low-cristobalite SiO₂ (101) facet terminated by single silanols at 4.9/nm², Sb atom (in C2H6OSSb; bonded to O and S, and to O of the surface) of the adsorbed product of the step O-Sb(OEt)2* + H2S → O-Sb(OEt)(SH)* + EtOH (earlier: Sb(OEt)3 binds at O-H and loses OEt as EtOH), adsorbate coverage of 0.61 per nm² by r2SCAN ΔSCF on r2SCAN+rVV10 geometries (remark: not checked against measurements; the product may have lower forms) -> initial-state part of the Sb 3d5/2 shift (relative to Sb bonded to 3 O in gaseous Sb(OEt)3) 1.04 eV